First-principles data

| Formula | Space group | Case | Theory | Result |
|---|---|---|---|---|
| Ru$_{7}$Co | Fm$\bar{3}$m, #225 | ε$_{biax}$ = +0.8% in the (001) plane | WC | average DOS within approximately ±0.2 eV of the Fermi level 1.088 states/eV per atom |
| Sc$_{6}$GaSi | P$\bar{6}$m2, #187 | - | DFT-r2SCAN | average DOS within approximately ±0.2 eV of the Fermi level 1.507 states/eV per atom |
| CaMnAsH | P4/nmm, #129 | - | v2-sregTM | average DOS within approximately ±0.2 eV of the Fermi level 0.394 states/eV per atom; near-E$_{F}$ spin polarization -26.73 %; maximum site-projected spin moment 1.950 μB |
| Ba$_{2}$IrO$_{4}$ | I4/mmm, #139 | ε$_{biax}$ = -2% in the (001) plane | rSCAN | average DOS within approximately ±0.2 eV of the Fermi level 0.481 states/eV per atom |
| TiNiGe | P-62m | at 20 GPa | N12 | average DOS within approximately ±0.2 eV of the Fermi level 0.598 states/eV per atom |
| ZnSiSe | P3m1, #156 | under 1 GPa | rMS-RPBEl | average DOS within approximately ±0.2 eV of the Fermi level 0.300 states/eV per atom; ⟨v$_{F}$⟩ 9.235 10⁵ m/s |
| Ag$_{2}$S$_{3}$ | R$\bar{3}$m, #166 | under 7.5 GPa | rVV10 | average DOS within approximately ±0.2 eV of the Fermi level 0.451 states/eV per atom |
| YPtPO | P4/nmm, #129 | - | PBEsol+SOC | average DOS within approximately ±0.2 eV of the Fermi level 0.356 states/eV per atom |